DFT results

InGaAl2Sb4 [P-42m] was studied in LDA, where its bulk modulus B0 equals 54 GPa.
HfAuMg2 [F-43m] was studied in vdW-DF3-opt2, where its bulk modulus B0 equals 91 GPa.
YAl3O6 [R-3] was studied in MACE-MPA-0 (machine-learned potential), where its bulk modulus B0 equals 174 GPa.
V2PdAuS4 [P-3m1] was studied in PET-MAD-S 1.6 (machine-learned potential), where its bulk modulus B0 equals 115 GPa.
NaSc2BiO6 [R3] was studied in SevenNet-0 (machine-learned potential), where its bulk modulus B0 equals 110 GPa.
Hg3S2Te [Imm2] was studied in Stillinger-Weber (force field), where its bulk modulus B0 equals 57 GPa.
Within PET-OMat-S (machine-learned potential), CaYCo2Ge2 [P-3m1] (remark: doubtful: it relaxed to a cell whose proportions differ from the given one's by over 8%) is found to have a bulk modulus B0 of 81 GPa.
Within LDA, CdSb2 [I4_122] is found to have a bulk modulus B0 of 40 GPa.
Within PBEsol, NbAgAu [P6_3/mmc] is found to have a bulk modulus B0 of 184 GPa.
La2Rh [R-3m] was studied in PBEsol (remark: doubtful: it relaxed to a cell whose proportions differ from the given one's by over 8%), where its bulk modulus B0 equals 28 GPa.
La4SnP [P4/mmm] was studied in PET-MAD-S 1.6 (machine-learned potential), where its bulk modulus B0 equals 53 GPa.
MnNi5 [Cmmm] was studied in MACE-MPA-0 (machine-learned potential), where its bulk modulus B0 equals 184 GPa.
Within PBEsol, SrAcGaO4 [I4mm] is found to have a bulk modulus B0 of 146 GPa.
Within PBEsol, VGeBi [I4mm] is found to have a bulk modulus B0 of 88 GPa.
Within EAM (force field), Co3Ag2Ni3 [P3m1] is found to have a bulk modulus B0 of 132 GPa.
ordered SrTe0.25S0.75 [Pm-3m] was studied in PBEsol, where its bulk modulus B0 equals 47 GPa.